Mg2SnSiO6 (space group R3)
functional: rigid-ion Morse (force field)
frequency of the lowest Γ-point optical mode (negative values denote imaginary frequencies): 186.0 cm-1

Ag2CoSn (space group Pm, No. 6)
functional: MACE-MPA-0 (machine-learned potential)
frequency of the lowest Γ-point optical mode (negative values denote imaginary frequencies): 55.53 cm-1

MgGeN2 (space group P3m1, No. 156)
functional: PBEsol
frequency of the lowest Γ-point optical mode (negative values denote imaginary frequencies): 154.8 cm-1

ordered Si0.5Ge0.25Sn0.25 (space group P-4m2, No. 115), -3% uniaxial strain along [001]
functional: r2SCAN
frequency of the lowest Γ-point optical mode (negative values denote imaginary frequencies): 80.08 cm-1

CdCl2-type NiCl2, -1% biaxial strain in the (0001) plane
functional: LDA
frequency of the lowest Γ-point optical mode (negative values denote imaginary frequencies): 186.5 cm-1

cubic perovskite KTaO3, +1% biaxial strain in the (001) plane
functional: PBE
frequency of the lowest Γ-point optical mode (negative values denote imaginary frequencies): -152.6 cm-1

CaGe (space group Cmcm, No. 63)
functional: PET-OMat-S (machine-learned potential)
frequency of the lowest Γ-point optical mode (negative values denote imaginary frequencies): 79.04 cm-1

L10 TiGa
functional: MACE-MPA-0 (machine-learned potential)
frequency of the lowest Γ-point optical mode (negative values denote imaginary frequencies): 163.0 cm-1

WGeSi (space group Fdd2)
functional: MACE-MPA-0 (machine-learned potential)
frequency of the lowest Γ-point optical mode (negative values denote imaginary frequencies): 100.5 cm-1

Al2CS (space group R3m, No. 160)
functional: SevenNet-l3i5+D3(BJ) (machine-learned potential)
frequency of the lowest Γ-point optical mode (negative values denote imaginary frequencies): 134.6 cm-1

Pb5Si3C2 (space group Cm)
functional: PET-OMat-S (machine-learned potential)
frequency of the lowest Γ-point optical mode (negative values denote imaginary frequencies): 10.33 cm-1

GeSiO4 (space group Cmmm), -0.75% biaxial strain in the (001) plane
functional: PBE
frequency of the lowest Γ-point optical mode (negative values denote imaginary frequencies): 177.9 cm-1

RbBr (space group Pm-3m, No. 221), +2.25% shear strain between [001] and [110]
functional: LDA
frequency of the lowest Γ-point optical mode (negative values denote imaginary frequencies): 83.00 cm-1
direction-averaged optical dielectric constant: 3.172
static refractive index n(0) averaged over directions: 1.781
observed: unstrained RbBr (Fm-3m): electronic permittivity 2.34 (298 K), refractive index 1.52 (at 10600 nm)

TaGe (space group P63/mmc, No. 194)
functional: PBE
frequency of the lowest Γ-point optical mode (negative values denote imaginary frequencies): 30.89 cm-1

ZrSiS (space group P4/nmm, No. 129)
functional: r2SCAN
frequency of the lowest Γ-point optical mode (negative values denote imaginary frequencies): 130.8 cm-1

MnMg2In (space group Fm-3m)
functional: PBE
frequency of the lowest Γ-point optical mode (negative values denote imaginary frequencies): 99.32 cm-1

Sr2GaTaO6 (space group I4/m, No. 87), +1% biaxial strain in the (001) plane
functional: PBE
frequency of the lowest Γ-point optical mode (negative values denote imaginary frequencies): -55.87 cm-1
direction-averaged optical dielectric constant: 4.528
static refractive index n(0) averaged over directions: 2.128
refractive index difference ne − no: 0.008

gray selenium (Se), +0.8% biaxial strain in the (10-10) plane
functional: PBE+D3(BJ)
frequency of the lowest Γ-point optical mode (negative values denote imaginary frequencies): 125.4 cm-1

Cu2Mn2AsP (space group P4mm, No. 99)
functional: SevenNet-l3i5 (machine-learned potential)
remark: not the ground state
frequency of the lowest Γ-point optical mode (negative values denote imaginary frequencies): 91.78 cm-1

TiSiO4 (space group P2, No. 3)
functional: rigid-ion Morse (force field)
frequency of the lowest Γ-point optical mode (negative values denote imaginary frequencies): 32.00 cm-1

Hf5ZrN6 (space group P2/m)
functional: PET-MAD-S 1.6 (machine-learned potential)
frequency of the lowest Γ-point optical mode (negative values denote imaginary frequencies): 101.9 cm-1

Sc2InAlN4 (space group C2/m), +1.6% uniaxial strain along [100]
functional: PET-OMat-S (machine-learned potential)
frequency of the lowest Γ-point optical mode (negative values denote imaginary frequencies): 132.8 cm-1

LaScPb (space group I4/mmm, No. 139)
functional: PBEsol
frequency of the lowest Γ-point optical mode (negative values denote imaginary frequencies): 51.49 cm-1

ZnO (space group F-43m), +2% biaxial strain in the (111) plane, other dimensions held
functional: PBEsol+D3(BJ)
frequency of the lowest Γ-point optical mode (negative values denote imaginary frequencies): 392.7 cm-1